Calculated properties

1. WO3 in P21/c: r²SCAN bulk modulus 47 GPa
2. InxGa1−xAs (x = 0.1875)–In0.4375Al0.1875Ga0.375As heterointerface on a (001) GaAs substrate: HSE06+SOC electron barrier from the first layer into the second 0.0151 eV, hole barrier from the first layer into the second 0.0239 eV, calculated first layer's gap 1.03 eV, calculated second layer's gap 1.07 eV
3. Pnma LaScO3(001) on P31c Ge3N4(10-10): r²SCAN+rVV10 work of separation 1.98 J/m², shortest distance across 1.78 Å, interface dipole -1.90 eV
4. CdCl2(0001)/CdTe(110) heterointerface: r²SCAN+rVV10 with HSE06 band edges valence offset (film less substrate) -3.39 eV, conduction offset (film less substrate) 0.177 eV
5. IrO2(101) deposited on MgB9N(10-11): r²SCAN+rVV10 with HSE06 band edges (remark: this method failed a lab check: a barrier's change between two metals on one substrate) electron barrier 1.48 eV, hole barrier 0.873 eV
6. monolayer GaS on ZrC(100): r²SCAN+rVV10 unrelaxed work of separation 0.396 J/m², spacing 3.18 Å, work function of the contact 4.05 eV, change of vacuum level on adding the sheet -0.0605 eV
7. Fm-3m Rh(110) on Pmc21 AlGaN2(100) [wurtzite (11-20)], fit 2: r²SCAN+rVV10 (remark: this method failed a lab check: work of separation) work of separation 2.50 J/m²
8. Pnma NiSi(001) on Fm-3m CdF2(111), fit 2: r²SCAN+rVV10 with HSE06 band edges (remark: this method failed a lab check: a barrier's change between two metals on one substrate) electron barrier 0.401 eV, hole barrier 4.82 eV
9. InF3(10-11)/CaPdF6(10-11) stack, coincidence cell 3: r²SCAN+rVV10 work of separation 0.940 J/m², shortest distance across 2.14 Å, interface dipole 1.25 eV
10. YB6(110)/NaCl(100) stack: r²SCAN+rVV10 (remark: this method failed a lab check: work of separation) work of separation 0.614 J/m²
11. Pt(111)/SnO2(101) stack: r²SCAN+rVV10 (remark: this method failed a lab check: work of separation) work of separation 2.29 J/m²
12. MgI2(0001)/ε-GaSe(0001) heterointerface: r²SCAN+rVV10 with HSE06 band edges valence offset (film less substrate) -1.45 eV, conduction offset (film less substrate) 0.909 eV
13. MgF2(100)/CuBS2(103) stack: r²SCAN+rVV10 work of separation 0.364 J/m², shortest distance across 1.47 Å, interface dipole -0.185 eV
14. BaSrTi2O6(100) [perovskite (110)]/AlInAs2(112) [zincblende (110)] stack: r²SCAN+rVV10 work of separation 1.37 J/m², shortest distance across 1.80 Å, interface dipole -1.90 eV
15. β-Ga2O3–β-AlxIn1−xGaO3 (x = 0.5) heterointerface on a (010) β-Al0.5In0.5GaO3 substrate: a dielectric-dependent hybrid+SOC (remark: this method failed a lab check: barrier for holes) hole barrier from the first layer into the second -0.131 eV
16. TiN(100)/Ba2SnO4(001) stack: r²SCAN+rVV10 (remark: this method failed a lab check: work of separation) work of separation 0.867 J/m²
17. hexagonal BN(0001)/cubic GeTe(100) heterointerface: r²SCAN+rVV10 with HSE06 band edges valence offset (film less substrate) -2.46 eV, conduction offset (film less substrate) 2.78 eV
18. InxGa1−xP (x = 0.1875)–ZnS1−xSex (x = 0.5) heterointerface on a (110) In0.125Ga0.875P substrate: HSE06+SOC (remark: this method failed a lab check: barrier for electrons) electron barrier from the first layer into the second -0.0758 eV
19. P-6m2 WN(10-10) on F-43m AlSb(100), fit 2: r²SCAN+rVV10 with HSE06 band edges (remark: this method failed a lab check: a barrier's change between two metals on one substrate) electron barrier 1.55 eV, hole barrier -0.000660 eV
20. Y2C(10-14)/TiAlN2(001) [rock salt (100)] stack: r²SCAN+rVV10 work of separation 1.66 J/m², shortest distance across 2.08 Å, contact potential 1.21 eV
21. Sr3Ti2O7(001)/orthorhombic perovskite BaTiO3(100) stack: r²SCAN+rVV10 work of separation 2.99 J/m², shortest distance across 1.92 Å, interface dipole -2.86 eV
22. VN(100)/NbO(100) stack: r²SCAN+rVV10 work of separation 4.66 J/m², shortest distance across 2.06 Å, contact potential 0.306 eV
23. Li2Te(110)/LuNiSb(110) stack: r²SCAN+rVV10 work of separation 1.37 J/m², shortest distance across 2.74 Å, interface dipole -0.841 eV
24. Zr on a CdSe(10-10) substrate: r²SCAN interface energy -1.27 J/m²
25. Pmmn Cu3Al(100) on P21/c HfO2(10-1): r²SCAN+rVV10 shortest distance across 1.83 Å, interface dipole 1.17 eV
26. In(110)/hexagonal GaN(11-20) stack, coincidence cell 2: r²SCAN+rVV10 shortest distance across 2.20 Å, interface dipole -0.322 eV
27. MoTe2/HfSe2 vdW heterojunction: r²SCAN+rVV10 with HSE06 band edges (remark: this method failed a lab check: barrier for holes) hole barrier from the lower sheet into the upper -0.715 eV
28. ZnF2(100)/LuNbO4(110) heterointerface: r²SCAN+rVV10 with HSE06 band edges valence offset (film less substrate) -2.46 eV, conduction offset (film less substrate) -1.51 eV
29. AgNbO3–CaSnO3 heterointerface on a (001) AgNbO3 substrate: a dielectric-dependent hybrid+SOC (remark: this method failed a lab check: barrier for electrons) electron barrier from the first layer into the second 1.28 eV
30. Rh2Si on a SiGe(110) substrate: r²SCAN interface energy 0.403 J/m²
31. MgCl2(0001)/HfGeTe4(010) heterointerface: r²SCAN+rVV10 with HSE06 band edges valence offset (film less substrate) -4.29 eV, conduction offset (film less substrate) 2.06 eV
32. Fm-3m CaF2(110) on I-42d CuGaSe2(110): r²SCAN+rVV10 with HSE06 band edges valence offset (film less substrate) -5.16 eV, conduction offset (film less substrate) 2.97 eV